Computed values

## amorphous SiO2 with 4.1 OH per nm², reaction O-H* + Ru(cymene)(chd) → O-Ru(cymene)(chd·H)* (Ru(cymene)(chd) = (1,3-cyclohexadiene)(p-cymene)ruthenium) at a full inhibitor layer of acetic acid (bound by AcOH + OH* → C2H3O2* + H2O; 3.4 per nm²), 1.45 nm² cell, gas at 10 Pa
transition-state theory on HSE06-D3(BJ)//r²SCAN+rVV10 results
remark: not checked against measurements; a spectator ligand has slipped on or left its metal; no saddle was found; one patch of a glass that a learned potential made; the product can fall back, so it assumes a further step that takes 1 s; the products lie above the transition state; the slab has a lower form; with estimated vibrations
base-10 logarithm of the per-site net rate in s⁻¹ at 150 °C, assuming no competing reactions: -33.2
base-10 logarithm of the per-site net rate in s⁻¹ at 250 °C, assuming no competing reactions: -30.0
base-10 logarithm of the per-site net rate in s⁻¹ at 350 °C, assuming no competing reactions: -27.8

## clean Ru(0001), reaction AlMe2(OiPr) → AlMe(OiPr)* + Me* (AlMe2(OiPr) = isopropoxodimethylaluminium) at a full inhibitor layer of bis(dimethylamino)dimethylsilane (bound by SiMe2(NMe2)2 → SiC6H17N2* + ½ H2; 1.9 per nm²), less one molecule per cell,, 1.57 nm² supercell, gas pressure 10 Pa
transition-state theory on r²SCAN+rVV10 results
remark: not checked against measurements; from a constrained structure, not a true saddle; the product can fall back, so it assumes a further step that takes 1 s; with estimated vibrations
base-10 logarithm of the per-site net rate in s⁻¹ at 150 °C, assuming no competing reactions: 0.3
base-10 logarithm of the per-site net rate in s⁻¹ at 250 °C, assuming no competing reactions: 0.3
base-10 logarithm of the per-site net rate in s⁻¹ at 350 °C, assuming no competing reactions: 0.2

## bare W(110), reaction MoCl5 → MoCl4* + Cl* at a full inhibitor layer of trimethylamine (bound by NMe3 → C3H8N* + ½ H2; 3.4 per nm²), 1.48 nm² cell, gas at 10 Pa
transition-state theory on rev-vdW-DF2//r²SCAN+rVV10 results
remark: not checked against measurements; the product can fall back, so it assumes a further step that takes 1 s; with estimated vibrations
base-10 logarithm of the per-site net rate in s⁻¹ at 250 °C, assuming no competing reactions: -3.1
base-10 logarithm of the per-site net rate in s⁻¹ at 400 °C, assuming no competing reactions: -2.2
base-10 logarithm of the per-site net rate in s⁻¹ at 550 °C, assuming no competing reactions: -1.6

## a-Si3N4 slab terminated by NH2 (4.3 nm⁻²) and NH (4.3 nm⁻²), reaction [C2F3O2]* + Ru(EtCp)2 → EtCp* + [C2F3O2]Ru(EtCp) (Ru(EtCp)2 = bis(ethylcyclopentadienyl)ruthenium) at a full inhibitor layer of CF3COOH (bound by CF3COOH + NH2* → C2O2F3* + NH3; 3.4 per nm²), less one molecule per cell,, 1.16 nm² supercell, gas pressure 10 Pa
transition-state theory on r²SCAN+rVV10 results
remark: not checked against measurements; from a constrained structure, not a true saddle; its edge-sharing tetrahedra may be unusually reactive; one patch of a glass that a learned potential made; the final products' energy is unknown; the slab has a lower form; with estimated vibrations
base-10 logarithm of the per-site net rate in s⁻¹ at 150 °C, assuming no competing reactions: -50.7
base-10 logarithm of the per-site net rate in s⁻¹ at 250 °C, assuming no competing reactions: -41.3
base-10 logarithm of the per-site net rate in s⁻¹ at 350 °C, assuming no competing reactions: -34.9